Formula	Space group	Theory	Lowest zone-center optical phonon frequency (negative if imaginary) [cm-1]
magnesium zinc selenide (MgZnSe<sub>2</sub>)	R-3m	PET-OMat-S+D3(BJ) (machine-learned potential)	62.79